When SrCaPd4Al2 [Pmm2] (periodic 1/1 multilayer) is calculated with BEEF-vdW (remark: doubtful: it includes the strain energy of another functional's geometry), the E_form is -0.73 eV per atom.